Computed values

r2SCAN meta-GGA gives a neutral Pb-on-Sb antisite in PbSb2O3S3 (Cm) (27-atom cell) a mean outward relaxation of the nearest neighbours around the defect of 0.193 angstrom and a maximum host-atom displacement Δr_max of 0.286 angstrom.